At the DFT-LDA level, a 5-layer stack of WSe2 in AbA BcB CbC AcA CbC stacking (stacking sequence read from the bottom up, capital letters denote anions) (remark: not checked against measurements) shows a ΔV (electrostatic potential averaged over atomic sites, layer 2 − layer 1, counted from the bottom) of -50.8 mV, a ΔV (electrostatic potential averaged over atomic sites, layer 3 − layer 2, counted from the bottom) of -0.3 mV, a ΔV (electrostatic potential averaged over atomic sites, layer 4 − layer 3, counted from the bottom) of 62.1 mV and a ΔV (electrostatic potential averaged over atomic sites, layer 5 − layer 4, counted from the bottom) of -75.8 mV.
According to DFT-LDA, a 5-layer stack of BN in Ab Ba Ab Ba Ab stacking (stacking sequence read from the bottom up, capital letters denote anions) (remark: not checked against measurements) has a ΔV (electrostatic potential averaged over atomic sites, layer 2 − layer 1, counted from the bottom) of 17.2 mV, a ΔV (electrostatic potential averaged over atomic sites, layer 3 − layer 2, counted from the bottom) of 0.2 mV, a ΔV (electrostatic potential averaged over atomic sites, layer 4 − layer 3, counted from the bottom) of -0.2 mV and a ΔV (electrostatic potential averaged over atomic sites, layer 5 − layer 4, counted from the bottom) of -17.2 mV.
According to r2SCAN+rVV10, a 5-layer stack of WS2 in AbA BaB CbC BaB AbA stacking (stacking sequence read from the bottom up, capital letters denote anions) (remark: not checked against measurements) has a ΔV (electrostatic potential averaged over atomic sites, layer 2 − layer 1, counted from the bottom) of 7.5 mV, a Δne transferred upwards from layer 1 to layer 2 of -0.05 ×10¹² cm⁻², a ΔV (electrostatic potential averaged over atomic sites, layer 3 − layer 2, counted from the bottom) of 55.5 mV, a Δne transferred upwards from layer 2 to layer 3 of -1.73 ×10¹² cm⁻², a ΔV (electrostatic potential averaged over atomic sites, layer 4 − layer 3, counted from the bottom) of -55.5 mV and a Δne transferred upwards from layer 3 to layer 4 of 1.73 ×10¹² cm⁻².